Simulation summary

Cl substituting for Si at the coincidence interface of B20 CoSi(001) with Ti(0001), most stable site, one solute atom per 1.15 nm², matched at 6:15 surface cells, rotated by 0°, Ti strained by 3.4% and -0.5%
functional: r²SCAN
remark: an idealized interface, with no sites tried inside the Ti; the partner has distorted; a lower structure may exist; a lower, rearranged form isn't counted; the host has moments that may be an artifact; the interface was relaxed in a higher electronic state
d_min(Cl-Co) at the Cl solute: 2.19 Å
d_min(Cl-Ti) at the Cl solute: 2.32 Å
d_min(Cl-Si) at the Cl solute: 2.92 Å
Hirshfeld spin moment of the Cl solute: 0.00 Bohr magnetons
atomic volume of the Cl solute (Voronoi): 14.3 Å³

AsGa, Si replacing As, charge -1, no free-carrier scattering, 1e20 defects/cm³
functional: PBEsol (partly with r²SCAN force constants) + T-matrix and Boltzmann transport
remark: the same calculation in r2SCAN missed its lab check on dopants that give free carriers; the defect's scattering is probably a little low
⟨τph-def⁻¹⟩ at 0.5 THz: 0.0076 ns⁻¹
⟨τph-def⁻¹⟩ at 1 THz: 0.15 ns⁻¹
⟨τph-def⁻¹⟩ at 1.5 THz: 1.3 ns⁻¹
⟨τph-def⁻¹⟩ at 2 THz: 12 ns⁻¹
⟨τph-def⁻¹⟩ at 3 THz: 18 ns⁻¹
⟨τph-def⁻¹⟩ at 4 THz: 5.8 ns⁻¹